At the DFT (PBEsol) level, the (001) surface of Co4Ni (space group Immm) (12.2 Å film) shows a ⟨d_NN⟩ of 2.387 angstrom, a separation of the film's two opposite outermost atomic planes of 10.79 angstrom and a separation of the closest pair of atoms of 2.349 angstrom.

According to r2SCAN meta-GGA, ZrAlMoN3(110) surface (space group I4mm) (8.6 Å slab) has a ⟨d_NN⟩ of 2.038 angstrom, a separation of the film's two opposite outermost atomic planes of 6.820 angstrom and a separation of the closest pair of atoms of 1.962 angstrom.

At the r2SCAN meta-GGA level, TaCo(010) surface (space group Cmcm) (8.3 Å slab) shows a ⟨d_NN⟩ of 2.454 angstrom, a separation of the film's two opposite outermost atomic planes of 7.192 angstrom and a separation of the closest pair of atoms of 2.334 angstrom.

At the DFT (PBEsol) level, the (11-20) surface of CaAuSb (space group P63mc) (9.3 Å film) shows a ⟨d_NN⟩ of 2.802 angstrom, a separation of the film's two opposite outermost atomic planes of 7.358 angstrom and a separation of the closest pair of atoms of 2.731 angstrom.

At the DFT (PBEsol) level, RaMnSbF(101) surface (space group P4/nmm) (8.2 Å slab) (remark: not the ground state) shows a ⟨d_NN⟩ of 2.598 angstrom, a separation of the film's two opposite outermost atomic planes of 7.052 angstrom and a separation of the closest pair of atoms of 2.540 angstrom.

At the r2SCAN meta-GGA level, Zr2NbAu(110) surface (space group P4/mmm) (4.8 Å slab) shows a ⟨d_NN⟩ of 2.763 angstrom, a separation of the film's two opposite outermost atomic planes of 2.544 angstrom and a separation of the closest pair of atoms of 2.732 angstrom.

At the HSE06 hybrid DFT level, Ag2SiS3(100) surface (space group Cmc21) (17.1 Å slab) shows a ⟨d_NN⟩ of 2.244 angstrom, a separation of the film's two opposite outermost atomic planes of 15.46 angstrom and a separation of the closest pair of atoms of 2.074 angstrom.

According to r2SCAN meta-GGA, LaIr2In2(100) surface (space group I4/mmm) (4.3 Å slab) has a ⟨d_NN⟩ of 2.664 angstrom, a separation of the film's two opposite outermost atomic planes of 2.476 angstrom and a separation of the closest pair of atoms of 2.451 angstrom.

At the DFT (PBEsol) level, a (110) slab of Sr3Zn2Sn4 (around 9 Å in thickness, indices relative to the ordered structure's axes, outermost Sn exchanged for Si) shows a ⟨d_NN⟩ of 2.801 angstrom, a geometric thickness (center to center of the outermost atoms) of 7.290 angstrom and a nearest-neighbor distance between a substituted site and the rest of the film of 2.433 angstrom.

At the r2SCAN meta-GGA level, CdSn3Se4(110) surface (space group P4/mmm) (5.9 Å slab) shows a ⟨d_NN⟩ of 2.702 angstrom, a separation of the film's two opposite outermost atomic planes of 3.225 angstrom and a separation of the closest pair of atoms of 2.650 angstrom.

According to r2SCAN meta-GGA, LaIrAl2(001) surface (space group Cmcm) (3.7 Å slab) has a ⟨d_NN⟩ of 2.570 angstrom, a separation of the film's two opposite outermost atomic planes of 2.568 angstrom and a separation of the closest pair of atoms of 2.511 angstrom.

At the r2SCAN meta-GGA level, the (11-20) surface of Ta10Ge7 (space group P-31m) (7.7 Å film) shows a ⟨d_NN⟩ of 2.610 angstrom, a separation of the film's two opposite outermost atomic planes of 7.008 angstrom and a separation of the closest pair of atoms of 2.527 angstrom.

At the r2SCAN meta-GGA level, Ba2Ag(110) surface (space group I4/mmm) (11.5 Å slab) shows a ⟨d_NN⟩ of 3.374 angstrom, a separation of the film's two opposite outermost atomic planes of 8.821 angstrom and a separation of the closest pair of atoms of 3.336 angstrom.

According to HSE06 hybrid DFT, BiSF(11-20) surface (space group P63mc) (8.1 Å slab) has a ⟨d_NN⟩ of 2.273 angstrom, a separation of the film's two opposite outermost atomic planes of 6.085 angstrom and a separation of the closest pair of atoms of 2.103 angstrom.

According to DFT (PBEsol), the (11-20) surface of KHoS2 (space group R-3m) (6.0 Å film) (remark: not the ground state) has a ⟨d_NN⟩ of 2.741 angstrom, a separation of the film's two opposite outermost atomic planes of 4.394 angstrom and a separation of the closest pair of atoms of 2.568 angstrom.

According to r2SCAN meta-GGA, VMoN2(11-20) surface (space group P-6m2) (7.0 Å slab) has a ⟨d_NN⟩ of 2.025 angstrom, a separation of the film's two opposite outermost atomic planes of 5.440 angstrom and a separation of the closest pair of atoms of 1.926 angstrom.

According to r2SCAN meta-GGA, the (110) surface of La2ZnIn (space group P4/mmm) (8.0 Å film) has a ⟨d_NN⟩ of 3.237 angstrom, a separation of the film's two opposite outermost atomic planes of 5.312 angstrom and a separation of the closest pair of atoms of 3.160 angstrom.

According to DFT (PBEsol), a (110) slab of CoFe (around 8 angstroms thick, outermost iron swapped out for ruthenium) has a ⟨d_NN⟩ of 2.389 angstrom, a geometric thickness (center to center of the outermost atoms) of 6.269 angstrom and a nearest-neighbor distance between a substituted site and the rest of the film of 2.437 angstrom.

According to HSE06 hybrid DFT, AuRhO2(10-10) surface (space group P63/mmc) (8.0 Å slab) has a ⟨d_NN⟩ of 2.007 angstrom, a separation of the film's two opposite outermost atomic planes of 6.963 angstrom and a separation of the closest pair of atoms of 1.963 angstrom.

According to r2SCAN meta-GGA, the (001) surface of CsC2N5 (space group C2/c) (15.0 Å film) has a ⟨d_NN⟩ of 1.526 angstrom, a separation of the film's two opposite outermost atomic planes of 12.30 angstrom and a separation of the closest pair of atoms of 1.156 angstrom.

According to HSE06 hybrid DFT, wolframite-type scandium niobate(110) surface (space group P2/c) (7.3 Å slab) has a ⟨d_NN⟩ of 1.867 angstrom, a separation of the film's two opposite outermost atomic planes of 6.191 angstrom and a separation of the closest pair of atoms of 1.829 angstrom.

At the HSE06 hybrid DFT level, In3GaPAs3(010) surface (space group Cm) (4.2 Å slab) shows a ⟨d_NN⟩ of 2.464 angstrom, a separation of the film's two opposite outermost atomic planes of 2.990 angstrom and a separation of the closest pair of atoms of 2.339 angstrom.

At the r2SCAN meta-GGA level, Pd2Au3CuSn6(10-10) surface (space group P-3m1) (10.9 Å slab) shows a ⟨d_NN⟩ of 2.693 angstrom, a separation of the film's two opposite outermost atomic planes of 9.431 angstrom and a separation of the closest pair of atoms of 2.627 angstrom.

At the r2SCAN+rVV10 level, a two-dimensional (2D) nanosheet of WSnS2Te2 (space group Cm) (3 ML) shows a ⟨d_NN⟩ of 2.549 angstrom, a geometric thickness (center to center of the outermost atoms) of 16.36 angstrom and an average interlayer spacing of 6.445 angstrom.

According to DFT (PBEsol), the (110) facet of tin (Sn) (space group Pa-3) (4.2 Å slab) has a ⟨d_NN⟩ of 3.102 angstrom, a separation of the film's two opposite outermost atomic planes of 2.815 angstrom and a separation of the closest pair of atoms of 3.102 angstrom.

At the r2SCAN meta-GGA level, AgAl8(001) surface (space group I4/mmm) (8.0 Å slab) shows a ⟨d_NN⟩ of 2.793 angstrom, a separation of the film's two opposite outermost atomic planes of 6.170 angstrom and a separation of the closest pair of atoms of 2.779 angstrom.

At the DFT (PBEsol) level, TiNb2Mn3(110) surface (space group P4/mmm) (8.5 Å slab) shows a ⟨d_NN⟩ of 2.527 angstrom, a separation of the film's two opposite outermost atomic planes of 6.505 angstrom and a separation of the closest pair of atoms of 2.473 angstrom.

According to DFT (PBEsol), a (110) film of ZrPd2In (about 7 Å thick, with Al for the outermost In) has a ⟨d_NN⟩ of 2.729 angstrom, a geometric thickness (center to center of the outermost atoms) of 4.809 angstrom and a nearest-neighbor distance between a substituted site and the rest of the film of 2.750 angstrom.

According to DFT (PBEsol), the (110) surface of Fe4IrAl5 (space group P4/mmm) (4.1 Å film) has a ⟨d_NN⟩ of 2.499 angstrom, a separation of the film's two opposite outermost atomic planes of 2.905 angstrom and a separation of the closest pair of atoms of 2.466 angstrom.

At the DFT (PBEsol) level, a (101) slab of AuCu8 (~10 Å slab cut parallel to {311} of the cubic parent structure, with Mn occupying the outermost Cu sites) shows a ⟨d_NN⟩ of 2.496 angstrom, a geometric thickness (center to center of the outermost atoms) of 8.842 angstrom and a nearest-neighbor distance between a substituted site and the rest of the film of 2.463 angstrom.

At the DFT (PBEsol) level, Ca2CdSb2(010) surface (space group Pnma) (6.9 Å slab) shows a ⟨d_NN⟩ of 2.921 angstrom, a separation of the film's two opposite outermost atomic planes of 5.402 angstrom and a separation of the closest pair of atoms of 2.768 angstrom.

According to HSE06+D3, a two-dimensional (2D) nanosheet of MgSn2O3 (space group Pmmn) (2 ML) has a ⟨d_NN⟩ of 2.041 angstrom, a geometric thickness (center to center of the outermost atoms) of 7.314 angstrom and an average interlayer spacing of 4.932 angstrom.